Simulation summary

Crystal, Space group, Method, Result
CdICl, P21/m, r²SCAN + spin-orbit coupling, spin-splitting energy ΔE (VB) 0.00 meV; spin-splitting parameter α of the valence band 0.00 eV Å; SOC-induced conduction-band spin splitting 0.00 meV; spin-splitting parameter α of the conduction band 0.00 eV Å
RbLiPbF6, P-31c, r²SCAN + spin-orbit coupling, spin-splitting energy ΔE (VB) 0.00 meV; spin-splitting parameter α of the valence band 0.00 eV Å; SOC-induced conduction-band spin splitting 0.00 meV; spin-splitting parameter α of the conduction band 0.00 eV Å
C3H8CaNO7P, P21, r²SCAN + spin-orbit coupling, spin-splitting energy ΔE (VB) 0.00 meV; SOC-induced conduction-band spin splitting 0.00 meV
CaP, P-6m2, r²SCAN + spin-orbit coupling, spin-splitting energy ΔE (VB) 0.00 meV; SOC-induced conduction-band spin splitting 0.00 meV
Ba2MgSbAs, Cmc21, r²SCAN + spin-orbit coupling, spin-splitting energy ΔE (VB) 0.00 meV; spin-splitting parameter α of the valence band 0.22 eV Å; SOC-induced conduction-band spin splitting 0.00 meV; spin-splitting parameter α of the conduction band 0.06 eV Å
Lu2WO6, P2/c, r²SCAN + spin-orbit coupling, spin-splitting energy ΔE (VB) 0.00 meV; spin-splitting parameter α of the valence band 0.00 eV Å; SOC-induced conduction-band spin splitting 0.00 meV; spin-splitting parameter α of the conduction band 0.00 eV Å
TlHg2InBr4, P1, r²SCAN + spin-orbit coupling, spin-splitting energy ΔE (VB) 6 meV; spin-splitting parameter α of the valence band 0.12 eV Å; SOC-induced conduction-band spin splitting 72 meV
Mg2Nb2O7, C2/m, r²SCAN + spin-orbit coupling, spin-splitting energy ΔE (VB) 0.00 meV; spin-splitting parameter α of the valence band 0.00 eV Å; SOC-induced conduction-band spin splitting 0.00 meV; spin-splitting parameter α of the conduction band 0.00 eV Å
C2H7AgN6O, P21/c, r²SCAN + spin-orbit coupling, spin-splitting energy ΔE (VB) 0.00 meV; spin-splitting parameter α of the valence band 0.00 eV Å; SOC-induced conduction-band spin splitting 0.00 meV; spin-splitting parameter α of the conduction band 0.00 eV Å
LiBiTi2O6, R3, r²SCAN + spin-orbit coupling, spin-splitting energy ΔE (VB) 6 meV; SOC-induced conduction-band spin splitting 79 meV; spin-splitting parameter α of the conduction band 0.42 eV Å
nitratine (NaNO3), -, r²SCAN + spin-orbit coupling, spin-splitting energy ΔE (VB) 0.00 meV; spin-splitting parameter α of the valence band 0.00 eV Å; SOC-induced conduction-band spin splitting 0.00 meV; spin-splitting parameter α of the conduction band 0.00 eV Å
BiGa2AlO6, C2/c, r²SCAN + spin-orbit coupling, spin-splitting energy ΔE (VB) 0.00 meV; spin-splitting parameter α of the valence band 0.00 eV Å; SOC-induced conduction-band spin splitting 0.00 meV; spin-splitting parameter α of the conduction band 0.00 eV Å
SrAgSeF, P4/nmm, r²SCAN + spin-orbit coupling, spin-splitting energy ΔE (VB) 0.00 meV; spin-splitting parameter α of the valence band 0.00 eV Å; SOC-induced conduction-band spin splitting 0.00 meV; spin-splitting parameter α of the conduction band 0.00 eV Å
CsAgThSe3, Cmcm, r²SCAN + spin-orbit coupling, spin-splitting energy ΔE (VB) 0.00 meV; spin-splitting parameter α of the valence band 0.00 eV Å; SOC-induced conduction-band spin splitting 0.00 meV; spin-splitting parameter α of the conduction band 0.00 eV Å
Pb2AuI7, P-1, r²SCAN + spin-orbit coupling, spin-splitting energy ΔE (VB) 0.00 meV; spin-splitting parameter α of the valence band 0.00 eV Å; SOC-induced conduction-band spin splitting 0.00 meV; spin-splitting parameter α of the conduction band 0.00 eV Å
CdAlBO4, I-4, r²SCAN + spin-orbit coupling, spin-splitting energy ΔE (VB) 0.00 meV; SOC-induced conduction-band spin splitting 0.00 meV
HgCdI4, P-4m2, r²SCAN + spin-orbit coupling, spin-splitting energy ΔE (VB) 5 meV; spin-splitting parameter α of the valence band 0.18 eV Å; SOC-induced conduction-band spin splitting 8 meV; spin-splitting parameter α of the conduction band 0.27 eV Å
CdSn2F6·6H2O, P-1, r²SCAN + spin-orbit coupling, spin-splitting energy ΔE (VB) 0.00 meV; spin-splitting parameter α of the valence band 0.00 eV Å; SOC-induced conduction-band spin splitting 0.00 meV; spin-splitting parameter α of the conduction band 0.00 eV Å
SrCu2GeS4, I-42m, r²SCAN + spin-orbit coupling, spin-splitting energy ΔE (VB) 0.00 meV; SOC-induced conduction-band spin splitting 0.00 meV
C9H17NO4, P21, r²SCAN + spin-orbit coupling, spin-splitting energy ΔE (VB) 0.00 meV; SOC-induced conduction-band spin splitting 0.00 meV
C6H9N3S, P-1, r²SCAN + spin-orbit coupling, spin-splitting energy ΔE (VB) 0.00 meV; spin-splitting parameter α of the valence band 0.00 eV Å; SOC-induced conduction-band spin splitting 0.00 meV; spin-splitting parameter α of the conduction band 0.00 eV Å
Sr3Ce2ZrAs6, C2/m, r²SCAN + spin-orbit coupling, spin-splitting energy ΔE (VB) 0.00 meV; spin-splitting parameter α of the valence band 0.00 eV Å; SOC-induced conduction-band spin splitting 0.00 meV; spin-splitting parameter α of the conduction band 0.00 eV Å
C28H34, P-1, r²SCAN + spin-orbit coupling, spin-splitting energy ΔE (VB) 0.00 meV; spin-splitting parameter α of the valence band 0.00 eV Å; SOC-induced conduction-band spin splitting 0.00 meV; spin-splitting parameter α of the conduction band 0.00 eV Å
Cs2Zn(CO3)2, R-3m, r²SCAN + spin-orbit coupling, spin-splitting energy ΔE (VB) 0.00 meV; spin-splitting parameter α of the valence band 0.00 eV Å; SOC-induced conduction-band spin splitting 0.00 meV; spin-splitting parameter α of the conduction band 0.00 eV Å
Ba3Ta2Se9, P21/c, r²SCAN + spin-orbit coupling, spin-splitting energy ΔE (VB) 0.00 meV; spin-splitting parameter α of the valence band 0.00 eV Å; SOC-induced conduction-band spin splitting 0.00 meV; spin-splitting parameter α of the conduction band 0.00 eV Å
TlTiVO6, P42nm, r²SCAN + spin-orbit coupling, spin-splitting energy ΔE (VB) 0.00 meV; SOC-induced conduction-band spin splitting 0.00 meV
kappa-Al2O3, -, r²SCAN + spin-orbit coupling, spin-splitting energy ΔE (VB) 0.00 meV; SOC-induced conduction-band spin splitting 0.00 meV
K3YBi2Se6, C2/m, r²SCAN + spin-orbit coupling, spin-splitting energy ΔE (VB) 0.00 meV; spin-splitting parameter α of the valence band 0.00 eV Å; SOC-induced conduction-band spin splitting 0.00 meV; spin-splitting parameter α of the conduction band 0.00 eV Å
Na3LiBe2H8, P-3m1, r²SCAN + spin-orbit coupling, spin-splitting energy ΔE (VB) 0.00 meV; spin-splitting parameter α of the valence band 0.00 eV Å; SOC-induced conduction-band spin splitting 0.00 meV; spin-splitting parameter α of the conduction band 0.00 eV Å
Na2As2Se5, C2/m, r²SCAN + spin-orbit coupling, spin-splitting energy ΔE (VB) 0.00 meV; spin-splitting parameter α of the valence band 0.00 eV Å; SOC-induced conduction-band spin splitting 0.00 meV; spin-splitting parameter α of the conduction band 0.00 eV Å
C13H17NOS, P-1, r²SCAN + spin-orbit coupling, spin-splitting energy ΔE (VB) 0.00 meV; spin-splitting parameter α of the valence band 0.00 eV Å; SOC-induced conduction-band spin splitting 0.00 meV; spin-splitting parameter α of the conduction band 0.00 eV Å
CsSnSe3, P-1, r²SCAN + spin-orbit coupling, spin-splitting energy ΔE (VB) 0.00 meV; spin-splitting parameter α of the valence band 0.00 eV Å; SOC-induced conduction-band spin splitting 0.00 meV; spin-splitting parameter α of the conduction band 0.00 eV Å